When Y3Al4Ge2 (P-62m) is calculated with DFT (r2SCAN), the heat of formation is -0.64 eV/atom. When Nd3NiGaSe7 (P63) is calculated with DFT (r2SCAN), the average Bader charge of Nd is 1.90 e, the average Bader charge of Ni is 0.69 e, the average Bader charge of Ga is 1.09 e and the average Bader charge of Se is -1.07 e. We ran DFT (r2SCAN) on CuCoSiS4 (Imma) and found that its magnitude of the Co quadrupole coupling constant is 12.0 MHz, its highest-frequency Co NQR line is 2.45 MHz, its Si-site Vzz is -1.64 ×10²¹ V/m² and its quadrupole asymmetry parameter for silicon is 0.01. When La8GaAl7O24 (Pm-3m) is calculated with DFT (r2SCAN), the bulk modulus divided by modulus of rigidity is 1.51, the longitudinal wave speed cL is 7.73 km/s, the transverse wave speed cT is 4.59 km/s, the average sound velocity is 5.08 km/s, the Debye characteristic temperature is 681 K and the minimum lattice thermal conductivity κ_min is 1.9 W/m-K. When W4Ir5Zn (P4/mmm) is calculated with DFT (r2SCAN), the heat of formation is -0.31 eV/atom. We ran DFT (r2SCAN) on Ti2MnPtSb2 (R3m) and found that its average Bader charge of Ti is 1.32 e, its average Bader charge of Mn is -0.34 e, its average Bader charge of Pt is -1.57 e and its average Bader charge of Sb is -0.36 e. We ran r2SCAN shifted to the HSE06 gap on KNaPdH4 (I-4m2) and found that its index of refraction at 589 nm for light polarized perpendicular to the c-axis is 1.85 and its refractive index nc at 589 nm is 1.83. We ran DFT (r2SCAN) on WCo3 (Pmmn) and found that its magnetization M is 0.00 μB per atom. When LiNi4Cd (F-43m) is calculated with DFT (r2SCAN), the heat of formation is 0.00 eV/atom. We ran hybrid DFT (HSE06) on KEu(NH2)4 (C2/c) and found that its calculated band gap is 2.50 eV. We ran DFT (r2SCAN) on BaWO4 (I41/amd) and found that its energy separation between the two highest valence bands is 0.00 eV. When Cs2TlIn3F12 (R-3m) is calculated with r2SCAN shifted to the HSE06 gap, the energy at which direct absorption first reaches 1 per micrometre is 5.31 eV, the calculated absorption onset energy minus bandgap is 0.07 eV, the energy at which direct absorption first reaches 10 per micrometre is 5.58 eV, the α_direct at λ = 589 nm is 0.00 per μm and the ideal solar cell efficiency for a 0.5 μm thick absorber with direct absorption only is 0.0 %. We ran DFT (r2SCAN) on LaAg3Au (I4mm) and found that its heat of formation is -0.33 eV/atom. When CuMg14MnO16 (Pmmm) is calculated with r2SCAN+U, the elastic stiffness constant C44 is 141 GPa, the elastic stiffness constant C55 is 141 GPa and the elastic stiffness constant C66 is 146 GPa. We ran r2SCAN+rVV10 on Tl2CdI2Cl2 (I4/mmm) and found that its V/N is 33.0 A^3/atom. We ran DFT (r2SCAN) on SrMg4Pd (Pmma) and found that its average Bader charge of Sr is 1.23 e, its average Bader charge of Mg is 0.72 e and its average Bader charge of Pd is -4.13 e.